Simulation summary

1. In-on-Hf substitutional defect near the amorphous HfO₂/amorphous In₃GaZn₂O₈ heterointerface, 2.1 Å into the amorphous HfO2 from interface 2, at a site bonded to 7 O, Fermi level at the VBM of amorphous In3GaZn2O8, against tetragonal In and hcp Hf: HISS (remark: one site in one model; a hybrid's energy for a metal is a doubtful reference; not checked against measurements) ΔH_f (q = +1) 6.31 eV, ΔH_f (q = 0) 8.58 eV, ΔH_f (q = -1) 9.64 eV